First-principles data

compound	symmetry	system	method	remark	electron affinity [eV]
MgSiPAs	-	(010) film, about 8 Å thick ({110} on the underlying tetragonal axes), with Bi for the outermost As	HSE06	-	3.87
hexagonal InCa3N3 (0001) surface	P63/m	thickness t = 5.0 Å	PBEsol	-	2.90
InSiTe3	-	neutral vacancy on the Te sublattice in a sheet, supercell size: 30 atoms	SCAN+rVV10	doubtful	4.34
Nb3VN4	P3m1	(11-20) surface, 6.2 Å film	HSE06	-	3.70
K2ZrF6	C2/c	(010) surface, 11.4 Å film	r2SCAN	-	1.17
tetragonal Zn2OS (110) surface	I-42d	thickness t = 8.7 Å	rMS-RPBEl	-	3.84
Li3TaO4	C2/m	(010) surface, 6.1 Å film	r2SCAN+D3(BJ)-ATM	-	2.20
monoclinic Sn2ZrSSe5	Cm	atomically thin sheet, 2L	r2SCAN	-	5.57
hexagonal Cd3S2Te (10-10) surface	P63mc	thickness t = 11.1 Å	r2SCAN+rVV10	-	4.26
tetragonal Sn3Ge2Si (100) surface	I-4m2	4.3 Å film with H-terminated surfaces	HSE06	-	2.98
monoclinic Ag3BaSb2 (110) surface	C2/m	thickness t = 4.4 Å	HISS	-	3.06
In3GaTeSe3	Pm	sheet, 2 layers	LDA	doubtful	4.49
ZrGeSeTe3	Cmc21	sheet, 2 layers	HSE06+D3	-	3.79
rhombohedral SnLiAs (10-11) surface	R-3m	thickness t = 14.4 Å	HSE06	-	3.09
post-perovskite SnCaO3 (110) surface	-	thickness t = 9.0 Å	r2SCAN	-	3.77
monoclinic KCN (010) surface	Cc	thickness t = 10.9 Å	HSE06	-	0.53